## Ba4BrSbTe2 (No. 139), point defect Te_Sb⁰, 40-atom supercell, elemental reference states
HSE06 hybrid DFT results
remark: doubtful: it includes the strain energy of another functional's geometry
formation energy E_f: -1.02 eV

## La16Mg9Y2 (No. 8), distant pair
BEEF-vdW results
remark: doubtful: it includes the strain energy of another functional's geometry
binding energy E_b of the defect pair (negative for attraction): -0.022 eV

## AlBaF6Li (No. 149)
PET-MAD-S 1.6 (machine-learned potential) results
lowest optical phonon frequency at Γ (imaginary shown as negative): 56.78 1/cm

## Ga2Li2S3Se (No. 5)
r2SCAN meta-GGA results
harmonic average of the effective mass of holes over crystal directions: 0.609 m_e
median photon energy hν for optical transitions: 6.784 eV
formation energy referenced to the I-42d phases of LiGaS2 and LiGaSe2: 3.709 meV/atom

## Pt5Ru3(110) slab (No. 123), film thickness 9.6 Å
DFT-LDA results
work function: 5.60 eV

## LaRhPdSi2 (I-4m2)
HSE06 hybrid DFT results
remark: doubtful: it includes the strain energy of another functional's geometry
E_form: -1.10 eV atom⁻¹

## Al5Co2(11-20) slab (No. 166), film thickness 5.5 Å
MACE-MPA-0 (machine-learned potential) results
surface formation energy: 1.37 J m-2

## CoNi6Pt (No. 187), point defect Pt_Ni⁰ (site 1 of 2), 24-site supercell
BEEF-vdW results
near-Fermi-level density of states (DOS, window half-width ≈ 0.4 eV): 1.447 states/eV per atom
spin polarization P close to the Fermi level: -67.31 %
total spin moment m_s of the cell: 17.55 Bohr magnetons
largest local magnetic moment (spin contribution): 1.856 Bohr magnetons

## CsCaSbCl6 (P312), (11-20) surface, 3.5 Å film
PBEsol+D3(BJ) results
CBM depth below vacuum: 3.94 eV

## RhTa4(110) slab (No. 87), film thickness 5.0 Å
HSE06 hybrid DFT results
calculated band-gap energy: 0.00 eV

## MgPd4Sn2Y(11-20) slab (No. 166), film thickness 11.5 Å
DFT (PBEsol) results
surface formation energy: 1.07 J m-2

## Ba2GeO2S2 (No. 11)
N12 results
remark: doubtful: it includes the strain energy of another functional's geometry
E_form: -1.95 eV atom⁻¹

## Ba8IrSr6 (No. 148)
PET-OMAD-S (machine-learned potential) results
E_form: -0.03 eV atom⁻¹

## Mo3Se6Te2W (No. 187), point defect P_Te, 1 in every 6 substituted
r²SCAN+D3(BJ)-ATM results
remark: doubtful: the moment doesn't fit the electron count, so bands are partly filled on this k-mesh
total spin moment m_s of the cell: 0.866 Bohr magnetons
largest local magnetic moment (spin contribution): 0.132 Bohr magnetons

## HfIr6Si4 (P-6m2), neutral Ir vacancy (11-fold site), 33-atom cell
r2SCAN meta-GGA results
near-Fermi-level density of states (DOS, window half-width ≈ 0.4 eV): 0.316 states/eV per atom

## ordered CaSe0.8Te0.2 (No. 87)
PET-MAD-S 1.6 (machine-learned potential) results
bulk modulus: 48 GPa

## HgPPd5 (No. 123)
r²SCAN+SOC results
near-Fermi-level density of states (DOS, window half-width ≈ 0.4 eV): 0.385 states/eV per atom

## Li2Na2PbSb2(0001) slab (No. 166), film thickness 8.4 Å
HISS+SOC results
CBM depth below vacuum: 2.00 eV

## Co5FeGa6(001) slab (No. 71), film thickness 6.0 Å
DFT (PBEsol) results
net magnetic moment μ: 0.26 μB/atom

## BrCl5PtTl2 (No. 107)
BEEF-vdW results
CBM effective mass: 0.69 m_e

## Br16Ca3Ge3Na6Se2 (No. 1), closely spaced impurity pair
r2SCAN meta-GGA results
calculated largest E_g near the Fermi energy: 2.130 eV
calculated gap between the highest occupied and lowest unoccupied levels: 2.130 eV

## Al6AsN4P (No. 8)
HSE06 hybrid DFT results
average volume per atom: 13.1 Å^3/atom

## NiO4V(001) slab (No. 12), film thickness 12.0 Å
r²SCAN+rVV10 results
near-Fermi-level density of states (DOS, window half-width ≈ 0.2 eV): 0.178 states/eV per atom
spin polarization P close to the Fermi level: 86.77 %
largest local magnetic moment (spin contribution): 0.972 Bohr magnetons

## O6PtSr3Zn (No. 167), point defect Sb_Pt, 1 in every 4 substituted
DFT (PBEsol) results
total spin moment m_s of the cell: 0.926 Bohr magnetons
largest local magnetic moment (spin contribution): 0.231 Bohr magnetons

## Hf3Se8Te2Ti2, point defect Cl_Se (site 1 of 8) in a sheet, 1 in every 16 substituted
r2SCAN meta-GGA results
work function: 5.10 eV

## InMg5 (No. 38)
SevenNet-l3i5 (machine-learned potential) results
average volume per atom: 23.1 Å^3/atom

## α-NiMoO4 (C2/m), W substituting for Mo (site 1 of 2), 1 in 4
r²SCAN+rVV10 results
substitutional energy: -0.75 eV

## Ti3W4 (R-3m), (0001) surface, 19.0 Å film
BEEF-vdW results
near-Fermi-level density of states (DOS, window half-width ≈ 0.2 eV): 0.955 states/eV per atom

## SnSi3C (Cm)
r²SCAN-L results
remark: doubtful: it includes the strain energy of another functional's geometry
E_form: 0.37 eV atom⁻¹

## bcc Fe (No. 229)
PBEsol+DMFT results
long-time d-shell moment in the paramagnet (maximum over sites): 1.901 Bohr magnetons
maximum equal-time d-shell moment: 2.421 Bohr magnetons

## Al2Te3(010) slab (No. 9), film thickness 12.7 Å
DFT-LDA results
calculated min. direct gap: 1.292 eV
measured: bulk Al2Te3 (hexagonal, P63mc): band gap 2.3 eV

## Bi2F8Zn(010) slab (No. 12), film thickness 7.3 Å
HISS results
calculated min. direct gap: 6.545 eV